DFT results

Si-site Au (AuSi) in beta-Si₃N₄ (charge -2, spin 1/2, about C1 symmetry, nucleus: Au with 4 N at 2.04 to 2.16 Å, part of the defect and with the most spin) was studied in DD-PBE0 on HSE06 geometries (remark: transition-metal guests' couplings missed their lab check; the orbital term is left out, and may be large), where its isotropic ¹⁹⁷Au hyperfine coupling a equals -56.3 MHz and its axial ¹⁹⁷Au hyperfine coupling b (A∥ = a + 2b) equals 23.5 MHz.